single W adatom on Ta(110) with Zn in a quarter of its top layer by r2SCAN+rVV10 (remark: not checked against measurements; the added element's arrangement is assumed) → hopping diffusion barrier E_hop along the lowest-barrier direction 1.397 eV, activation energy for adatom exchange with a surface atom 1.080 eV